Simulation summary

amorphous InGaZnO4 generated with a cooling rate of 3 K/ps, O atom (bonded to 2 In and 1 Zn; 3.45 Å from the defect) at an O vacancy (charge +2; the missing O was bonded to 1 In, 1 Ga and 2 Zn; nearest metals Zn at 2.1 Å, Zn at 2.3 Å, In at 2.5 Å, Zn at 3.0 Å and Ga at 3.1 Å) by HSE06 on r2SCAN geometries (remark: such values missed their lab check; a learned potential made the glass; includes a lasting rearrangement of the glass) → C_Q(¹⁷O) 5.21 MHz